Calculations on a Zr substitutional on Nb (ZrNb) (site 1 of 5) in Mo1 Nb14 Rh1 in P4/mmm (1 of 28 replaced) with r2SCAN+SOC (remark: doubtful: it includes the strain energy of another functional's geometry) yield a substitution energy of 0.46 eV.
Calculations on a Na substitutional on Ca (NaCa) in Al1 Ca3 O1 in Pm$\bar{3}$m (1 of 24 replaced) with HSE06 hybrid DFT (remark: doubtful: it includes the strain energy of another functional's geometry) yield a substitution energy of 1.22 eV.
With DFT (PBEsol), we obtain for a Tl substitutional on Ga (TlGa) in Ga1 Mg6 Zn1 in I4/mmm (1 of 5 replaced) a substitution energy of 0.33 eV.
Calculations on Pb substituting for Sn (site 1 of 2) in Mg3Sn2ZnO6 in Pm (1 in 4) with r2SCAN meta-GGA (remark: doubtful: it includes the strain energy of another functional's geometry) yield a substitution energy of -0.07 eV.
Calculations on a Si substitutional on C (SiC) (next to 4 Ta and 2 W) in C6 Ta2 Ti1 W3 in P4mm (1 of 24 replaced) with PET-MAD-S 1.6 (machine-learned potential) yield a substitution energy of 3.86 eV.
Calculations on a S substitutional on Br (SBr) (site 2 of 5) in Br9 Cs1 Hf2 in P2/c (1 of 36 replaced) with HSE06 hybrid DFT yield a substitution energy of 2.30 eV.
With SCAN+rVV10, we obtain for a Cd substitutional on Si (CdSi) (site 3 of 3) in moissanite-6H (SiC) (1 of 24 replaced) (remark: doubtful: it includes the strain energy of another functional's geometry) a substitution energy of 6.00 eV.
With PET-OMat-S (machine-learned potential), we obtain for a Se substitutional on Te (SeTe) in Sc7 Te1 in Cmcm (1 of 4 replaced) a substitution energy of -0.68 eV.
With MACE-MPA-0 (machine-learned potential), we obtain for a Bi substitutional on Sn (BiSn) (next to 4 S and 2 Te) in a sheet of S3 Sn2 Te1 (1 of 12 replaced) a substitution energy of 0.61 eV.
With r2SCAN meta-GGA, we obtain for an In substitutional on Ga (InGa) in Ga4 Mg2 Zn3 in Fmmm (1 of 16 replaced) a substitution energy of 0.08 eV.
With r2SCAN meta-GGA, we obtain for a Cu substitutional on Ag (CuAg) in Ag1 Mn1 S4 Ti1 in Imma (1 of 4 replaced) (remark: doubtful: it includes the strain energy of another functional's geometry) a substitution energy of -0.44 eV.
Calculations on a Li substitutional on Nb (LiNb) in Au2 Nb1 in P6/mmm (1 of 9 replaced) with HSE06 hybrid DFT (remark: doubtful) yield a substitution energy of 0.05 eV.
Calculations on a Ru substitutional on Rh (RuRh) in C1 Mg1 Ni1 Rh2 in P4/mmm (1 of 12 replaced) with PET-OMat-S (machine-learned potential) yield a substitution energy of 0.61 eV.
Calculations on a Zn substitutional on In (ZnIn) in In4 Ni1 Pd1 in Fmmm (1 of 16 replaced) with DFT (PBEsol) yield a substitution energy of 0.21 eV.
Calculations on a Pt substitutional on In (PtIn) in In1 Nb1 O4 in P2/c (1 of 8 replaced) with DFT (PBEsol) yield a substitution energy of 4.35 eV.
With SOGGA, we obtain for an O substitutional on F (OF) (site 4 of 6) in Ag1 F12 Ta2 in P$\bar{1}$ (1 of 24 replaced) (remark: doubtful: it includes the strain energy of another functional's geometry) a substitution energy of 2.58 eV.